According to DFT-PBEsol, RbLiSe in P4/nmm has an εs of 8.4.
At the DFT (r2SCAN) level, Na2BiSbO4 in C2 shows an εs of 17.5.
At the DFT-PBEsol level, K3NaAu2Sb2 in Pm (remark: doubtful) shows an εs of 15.8.
At the DFT-PBEsol level, MgP2O6 in P-31m shows an εs of 8.9.